Computed values

Within B3LYP-D4/C-PCM with no outer waters, the Ta(O₂)(OH)₅²⁻ ion in water solution (distorted pentagonal bipyramidal, singlet, ligand bound by 2 O; ligand, in any protonation state: peroxide) is found to have an O-H bond distance (most positive H) of 0.967 Å, a zero-point vibrational energy (ZPVE) of 181.6 kJ/mol and a coordination number of Ta of 7.
[CoCl₂(OH)(H₂O)₃] (solvent: water) (octahedral, singlet) was studied in B3LYP-D4/C-PCM with no outer waters (remark: a closed shell was kept, though an open one is lower), where its O-H bond distance (most positive H) equals 0.973 Å, its zero-point vibrational energy (ZPVE) equals 243.0 kJ/mol and its coordination number of Co equals 6.
[Pb(HO₂)(OH)(H₂O)₂] (solvent: water) (distorted seesaw, singlet, ligand bound by 1 O, protonated at O; ligand, in any protonation state: peroxide) was studied in B3LYP-D4/C-PCM with no outer waters, where its O-H bond distance (most positive H) equals 0.971 Å, its zero-point vibrational energy (ZPVE) equals 199.7 kJ/mol and its coordination number of Pb equals 4.
Within B3LYP-D4/C-PCM with no outer waters, aqueous [Fe(OH)3(H2O)3] (distorted octahedral, sextet) is found to have an O-H bond distance (most positive H) of 0.971 Å, a zero-point vibrational energy (ZPVE) of 287.7 kJ/mol and a coordination number of Fe of 6.